Calculated properties

Calculations on gaseous In(NCO) (name: (isocyanato)indium) with binary-encounter-Bethe (BEB) theory on G0W0 levels//ωB97X-D3(BJ) (remark: not checked against measurements) yield an energy of the electron-impact ionisation cross-section maximum of 84 eV.

Calculations on gaseous AsCl2(OiPr) (name: dichloro(isopropoxy)arsine) with binary-encounter-Bethe (BEB) theory on G0W0 levels//ωB97X-D3(BJ) (remark: not checked against measurements) yield an energy of the electron-impact ionisation cross-section maximum of 72 eV.

Calculations on gaseous c-C4HF7 (name: heptafluorocyclobutane) with binary-encounter-Bethe (BEB) theory on G0W0 levels//ωB97X-D3(BJ) (remark: not checked against measurements) yield an energy of the electron-impact ionisation cross-section maximum of 114 eV.

With binary-encounter-Bethe (BEB) theory on G0W0 levels//ωB97X-D3(BJ), we obtain for gaseous Ge(OH)(Me-amd) (name: (N,N'-dimethylacetamidinato)(hydroxo)germanium) (remark: not checked against measurements) an energy of the electron-impact ionisation cross-section maximum of 74 eV.

With binary-encounter-Bethe (BEB) theory on G0W0 levels//ωB97X-D3(BJ), we obtain for gaseous Al(iBu) (name: isobutylaluminium) (remark: not checked against measurements) an energy of the electron-impact ionisation cross-section maximum of 64 eV.

With binary-encounter-Bethe (BEB) theory on G0W0 levels//ωB97X-D3(BJ), we obtain for gaseous SiF4(NMe3) (name: tetrafluoro(trimethylamine)silicon) (remark: not checked against measurements) an energy of the electron-impact ionisation cross-section maximum of 95 eV.

Calculations on gaseous c-C3F6 (name: hexafluorocyclopropane) with binary-encounter-Bethe (BEB) theory on G0W0 levels//ωB97X-D3(BJ) (remark: not checked against measurements) yield an energy of the electron-impact ionisation cross-section maximum of 116 eV.

With binary-encounter-Bethe (BEB) theory on G0W0 levels//ωB97X-D3(BJ), we obtain for gaseous Se(SiMe3)Cl (name: chloro(trimethylsilyl)selenium) (remark: not checked against measurements) an energy of the electron-impact ionisation cross-section maximum of 65 eV.

With binary-encounter-Bethe (BEB) theory on G0W0 levels//ωB97X-D3(BJ), we obtain for gaseous AlMe2(CH2SiMe3) (name: dimethyl(trimethylsilylmethyl)aluminium) (remark: not checked against measurements) an energy of the electron-impact ionisation cross-section maximum of 67 eV.

With binary-encounter-Bethe (BEB) theory on Hartree-Fock orbitals with an ωB97M-V threshold, we obtain for gaseous SiCl3(hmds) (name: (bis(trimethylsilyl)amino)trichlorosilane) (remark: not checked against measurements) an energy of the electron-impact ionisation cross-section maximum of 73 eV.

With binary-encounter-Bethe (BEB) theory on Hartree-Fock orbitals with an ωB97M-V threshold, we obtain for gaseous SbCl3(PMe3) (name: trichloro(trimethylphosphine)antimony) (remark: not checked against measurements) an energy of the electron-impact ionisation cross-section maximum of 68 eV.

With binary-encounter-Bethe (BEB) theory on G0W0 levels//ωB97X-D3(BJ), we obtain for gaseous AlHBr2 (name: dibromohydridoaluminium) (remark: not checked against measurements) an energy of the electron-impact ionisation cross-section maximum of 59 eV.

With binary-encounter-Bethe (BEB) theory on G0W0 levels//ωB97X-D3(BJ), we obtain for gaseous SbH2(iPr) (name: dihydrido(isopropyl)antimony) (remark: not checked against measurements) an energy of the electron-impact ionisation cross-section maximum of 64 eV.

Calculations on gaseous BiF5 (name: bismuth pentafluoride) with binary-encounter-Bethe (BEB) theory on G0W0 levels//ωB97X-D3(BJ) (remark: not checked against measurements) yield an energy of the electron-impact ionisation cross-section maximum of 112 eV.

Calculations on gaseous InH(OMe) (name: hydrido(methoxo)indium) with binary-encounter-Bethe (BEB) theory on G0W0 levels//ωB97X-D3(BJ) (remark: not checked against measurements) yield an energy of the electron-impact ionisation cross-section maximum of 78 eV.

With binary-encounter-Bethe (BEB) theory on G0W0 levels//ωB97X-D3(BJ), we obtain for gaseous Zn(CH2SiMe3)Cl (name: chloro(trimethylsilylmethyl)zinc) (remark: not checked against measurements) an energy of the electron-impact ionisation cross-section maximum of 72 eV.